Formula & Space group & System & Theory & Remark & Result & measured \\
\hline
Nb$_{3}$Ti$_{2}$CN$_{4}$ & P$\bar{6}$m2 & neutral Nb-site vacancy (V$_{\mathrm{Nb}}$) (site 2 of 2), 40-atom cell, μ$_{i}$ = μ$_{i}$(pure element) & HSE06 hybrid DFT & doubtful: it includes the strain energy of another functional's geometry & defect formation energy 4.18 eV & - \\
HfCrAs & P31m & Mo substituting for Cr, 1 in 9 & SOGGA & doubtful: it includes the strain energy of another functional's geometry & substitution energy -0.15 eV & - \\
(110)-oriented Cu$_{2}$PdPt surface & Fm$\bar{3}$m & 6.3-Å-thick slab & DFT-LDA & doubtful: it includes the strain energy of another functional's geometry & surface energy 2.05 J/m2 & - \\
(100)-oriented Sn$_{2}$Ir$_{2}$Ce surface & P4/nmm & 6.6-Å-thick slab & DFT (PBEsol) & - & surface energy 1.32 J/m2 & - \\
Ni$_{3}$FeB$_{2}$ & C2 & neutral Ni-site vacancy (V$_{\mathrm{Ni}}$) (next to 4 B, 4 Fe and 7 Ni), 36-atom simulation cell & DFT (PBEsol) & - & density of states within about 0.4 eV of the Fermi level 0.701 states/eV per atom; spin polarisation near the Fermi level -22.62 %; net spin moment of the cell 13.17 μB; largest spin moment on one atom 2.179 μB & - \\
(010)-oriented HgCuSI surface & Pna2$_{1}$ & 4.2-Å-thick slab & DFT (PBEsol) & - & ionization energy 5.26 eV & - \\
Hf2CN & P4/nmm & (100) surface, 8.0 Å film & HSE03+SOC & - & work function 3.00 eV & - \\
Ru$_{8}$SeCl$_{19}$Br$_{4}$ & Amm2 & - & HSE06+D3(BJ) & - & density of states within about 0.4 eV of the Fermi level 0.303 states/eV per atom & - \\
trirutile Bi$_{2}$MgO$_{6}$ & - & Sb on the Bi site (Sb$_{\mathrm{Bi}}$), 1 out of 8 & HISS+SOC & - & calculated widest gap near the Fermi level 2.540 eV; calculated gap between filled and empty levels 2.540 eV & undoped Bi2MgO6 (P42/mnm): optical gap 1.61 eV (diffuse reflectance) \\
GaSc$_{3}$N & Pm$\bar{3}$m & neutral N-site vacancy (V$_{\mathrm{N}}$), 35-atom cell, μ$_{i}$ = μ$_{i}$(pure element) & r2SCAN+SOC & doubtful: it includes the strain energy of another functional's geometry & defect formation energy 5.46 eV & - \\
YNi4As2 & P42/mnm & neutral Y vacancy, 28-atom cell & HSE06 hybrid DFT & - & density of states within about 0.4 eV of the Fermi level 0.516 states/eV per atom & - \\
(010)-oriented Al$_{6}$Co$_{5}$Fe surface & Cmmm & 12.0-Å-thick slab & DFT-LDA & doubtful: it includes the strain energy of another functional's geometry & surface energy 2.70 J/m2 & - \\
Sn$_{3}$Ge$_{4}$Si$_{5}$ & P1 & neutral Ge-site vacancy (V$_{\mathrm{Ge}}$) (site 4 of 4), 24-atom simulation cell & r2SCAN meta-GGA & - & mean outward shift of the defect site's first shell of neighbours -0.591 Å; largest shift of a host atom 2.155 Å & - \\
MnO2 & Fd-3m & (001) surface, 4.0 Å film & r2SCAN+rVV10 & not the ground state & net moment 1.00 μB/atom & - \\
In$_{4}$AuPdSr$_{2}$ & Amm2 & - & MACE-MPA-0 (machine-learned potential) & - & shear modulus (Hill average) 19.47 GPa; Young's modulus (Hill average) 50.77 GPa; Poisson's ratio (Hill average) 0.304; longitudinal speed of sound in a polycrystal 3.030 km/s; transverse speed of sound in a polycrystal 1.607 km/s; elastic Debye temperature 180.9 K & - \\
ZrHf$_{2}$S$_{4}$Se$_{2}$ & P1 & Sc on the Zr site (Sc$_{\mathrm{Zr}}$), 1 out of 4 & rVV10 & - & calculated widest gap near the Fermi level 0.765 eV; calculated gap between filled and empty levels 0.000 eV & - \\
Ag$_{2}$PtY & I4/mmm & neutral Pt antisite on the Y site (Pt$_{\mathrm{Y}}$), 36-atom cell, μ$_{i}$ = μ$_{i}$(pure element) & HSE06 hybrid DFT & doubtful: it includes the strain energy of another functional's geometry & defect formation energy 3.02 eV & - \\
LiNiH3 & Pm-3m & O substituting for H, 1 in 24 & HSE06 hybrid DFT & doubtful: it includes the strain energy of another functional's geometry & substitution energy -1.32 eV & - \\
LiSrBO3 & P21/c & K substituting for Sr, 1 in 4 & mTASK & - & net spin moment of the cell 1 μB; largest spin moment on one atom 0.174 μB & - \\
(11$\bar{2}$0)-oriented Pt$_{3}$Co surface & R$\bar{3}$m & 8.2-Å-thick slab & r2SCAN+rVV10 & - & net moment 0.87 μB/atom & - \\
YScCu & - & (110) film, about 12 Å thick (on the ordered crystal's own axes) & BLYP & - & density of states within about 0.2 eV of the Fermi level 1.396 states/eV per atom & - \\
(101)-oriented CoTa$_{4}$P surface & P4/mcc & 3.8-Å-thick slab & HSEsol & - & calculated band gap 0.00 eV & - \\
(110)-oriented Ag$_{3}$RuSc$_{4}$ surface & P4/mmm & 11.5-Å-thick slab & SOGGA & doubtful: it includes the strain energy of another functional's geometry & surface energy 1.49 J/m2 & - \\
AlHgSCl & P3m1 & - & DFT (PBEsol) & doubtful: it relaxed to a cell whose proportions differ from the given one's by over 8% & mean electron mass 0.31 m_e & - \\
Nb$_{3}$ZrCN$_{3}$ & P3m1 & P on the N site (P$_{\mathrm{N}}$) (site 1 of 3), 1 out of 12 & DFT (PBEsol) & - & substitution energy 2.99 eV & - \\
Ag$_{3}$Au$_{2}$ & R$\bar{3}$m & - & PET-MAD-S 1.6 (machine-learned potential) & - & volume 17.5 Å³/atom & - \\
Ta$_{2}$Zr$_{4}$Si$_{4}$C & C2/m & - & AM05 & - & density of states within about 0.4 eV of the Fermi level 0.467 states/eV per atom & - \\
ordered Cs$_{3}$Ta$_{0.5}$Nb$_{0.5}$Po$_{4}$ & P$\bar{4}$3m & - & HSE06 hybrid DFT & - & calculated band gap 1.82 eV & - \\
CrY$_{3}$BeS$_{7}$ & P6$_{3}$ & neutral interstitial S (S$_{\mathrm{i}}$), 24-atom cell, μ$_{i}$ = μ$_{i}$(pure element) & SevenNet-0 (machine-learned potential) & not the ground state & defect formation energy 1.31 eV & - \\
diiron silicide & P$\bar{3}$m1 & Bi on the Si site (Bi$_{\mathrm{Si}}$), 1 out of 12 & HSE06 hybrid DFT & - & density of states within about 0.4 eV of the Fermi level 0.366 states/eV per atom; spin polarisation near the Fermi level -47.10 %; net spin moment of the cell 57.35 μB; largest spin moment on one atom 3.050 μB & - \\
CaNi3CuB & P6/mmm & - & r2SCAN+rVV10 & - & density of states within about 0.4 eV of the Fermi level 0.358 states/eV per atom & - \\
(11$\bar{2}$0)-oriented GaPt$_{2}$Mg surface & P6$_{3}$/mmc & 10.6-Å-thick slab & mBEEF & - & work function 4.78 eV & - \\